DFT results

| Compound | Case | Method | Remark | Transition-state level on the energy profile, with the gas-phase reactant as zero [eV] |
|---|---|---|---|---|
| the reaction HCHO* → CH2* + O* on Ru(0001) precovered with 5.9 Cl per nm² | 1.02 nm² cell | r2SCAN+rVV10//rev-vdW-DF2 | the same calculation in rev-vdW-DF2 missed its lab check on clean surfaces' barriers; any barrier to entering the layer is left out | -0.07 |
| SiH₄* dissociation to SiH₃* + H* on I/Mo(110) with 6.2 I atoms/nm² | cell cross-section 1.12 nm^2 | rev-vdW-DF2 | this method missed its lab check on clean surfaces' barriers; any barrier to entering the layer is left out; the saddle is mainly another motion than the bond's breaking | -0.12 |
| the reaction Rh(EtCp)(chd)* → Rh(cyclo[C(CHCH3)CHCHCHCH])(chd)* + H* on Rh(211) precovered with 11.2 H per nm² | 1.78 nm² cell, chd: 1,3-cyclohexadiene | RPBE//rev-vdW-DF2 | - | 1.10 |
| reaction Ir(MeCp)(chd)* → Ir(cyclo[C(CH2)CHCHCHCH])(chd)* + H* on Ir(211) precovered with 5.5 H per nm² | 1.82 nm² cell, chd: 1,3-cyclohexadiene | optB88-vdW//rev-vdW-DF2 | the same calculation in rev-vdW-DF2 missed its lab check on clean surfaces' barriers | -2.69 |
| SiH₂I₂* dissociation into SiHI₂* and H* on Si-terminated NbSi₂(10-12) with 16.3 preadsorbed F atoms per nm² | cell cross-section 1.53 nm^2 | RPBE//rev-vdW-DF2 | the layer has a lower arrangement that the search missed; the surface itself rearranges; the layer rearranges into a higher form than its reference, and a lower one may exist; may include a further rebuilding of the surface; only an estimate, as no saddle converged | 2.81 |
| SiH₃Cl* dissociation into SiH₂Cl* and H* on Si-terminated CoSi₂(111) with 9.9 preadsorbed Cl atoms per nm² | cell cross-section 1.12 nm^2 | optB88-vdW//rev-vdW-DF2 | the same calculation in rev-vdW-DF2 missed its lab check on clean surfaces' barriers; the layer has a lower arrangement that the search missed; the surface itself rearranges; the layer rearranges into a higher form than its reference, and a lower one may exist; may include a further rebuilding of the surface; DFT didn't follow the whole path | 1.09 |